Computed values

crystal, space group, method, result
Zr3W2O10, P21/c, DFT-HSE06, bulk modulus B 247 GPa; G_HSE06 116 GPa; Young's modulus calculated with HSE06 301 GPa
LiMn3AlO8, R-3m, DFT-r2SCAN, bulk modulus B 130 GPa; modulus of rigidity 88 GPa; Young's modulus 215 GPa